Formula  Case  Functional  Remark  Ionization potential (IP) [eV]
SnSSe  nanosheet, +1.2% biaxial strain in its plane  r²SCAN  doubtful  6.5